Calculated properties

MoW3S6Se2 (Cm), +1.6% uniaxial strain along [001], other dimensions held
functional: DFT-r2SCAN
hole mass (harmonic mean over directions): 0.653 m_e

ZrSn$_3$S$_8$, isolated sheet, -2.4% biaxial strain in its plane
functional: DFT-r2SCAN
hole mass (harmonic mean over directions): 0.366 m_e
energy relative to the unstrained cell: 14.43 meV/atom
mean in-plane stress, positive in tension: -2.529 N/m

KMgLaMoO$_6$ (F$\bar{4}$3m)
functional: DFT (LDA)
remark: doubtful
hole mass (harmonic mean over directions): 1.502 m_e

Sb$_2$S$_2$Te (I4$_1$md)
functional: vdW-DF2
hole mass (harmonic mean over directions): 0.581 m_e

SrSnTi$_2$O$_6$ (Fm$\bar{3}$m)
functional: DFT-PBE
remark: doubtful
hole mass (harmonic mean over directions): 0.736 m_e

1T-SnSe2 (P-3m1), +3.6% shear strain between [1-100] and [0001]
functional: rev-vdW-DF2
remark: doubtful: the gap is so narrow that the bands may be inverted
hole mass (harmonic mean over directions): 0.597 m_e

β-Sn3N4 (P63/m)
functional: r2SCAN+rVV10
remark: doubtful
hole mass (harmonic mean over directions): 2.322 m_e

ScGa2AlN4 (Pm)
functional: DFT-PBEsol
remark: doubtful
hole mass (harmonic mean over directions): 0.588 m_e

KCu$_2$VSe$_4$ (Ama2), -3% biaxial strain in the (100) plane, other dimensions held
functional: DFT-PBE
hole mass (harmonic mean over directions): 0.853 m_e
energy relative to the unstrained cell: 9.770 meV/atom
mean in-plane stress, positive in tension: -2.093 GPa

K2NaYF6 (Fm-3m)
functional: revPBE
remark: doubtful
hole mass (harmonic mean over directions): 4.928 m_e

Mg$_2$Zn$_3$O$_5$ (Cm), +1.2% biaxial strain in the (001) plane
functional: DFT-r2SCAN
remark: doubtful
hole mass (harmonic mean over directions): 0.891 m_e

Al$_5$P$_4$As (Imm2), -2% uniaxial strain along [100]
functional: PBE+D3(BJ)
hole mass (harmonic mean over directions): 0.422 m_e

BaSrTi$_2$O$_6$ (Amm2)
functional: DFT-PBEsol
remark: doubtful
hole mass (harmonic mean over directions): 1.176 m_e

SrAl2SnO6 (Imm2)
functional: DFT-PBE
hole mass (harmonic mean over directions): 1.351 m_e

Y6InAlN8 (C2/m)
functional: DFT-PBEsol
hole mass (harmonic mean over directions): 0.684 m_e
shear modulus (Hill average): 101.2 GPa
Young's modulus (Hill average): 254.7 GPa

LaTaO$_4$ (P$\bar{4}$m2), on the lattice of LuTaO4
functional: DFT-PBE
hole mass (harmonic mean over directions): 1.184 m_e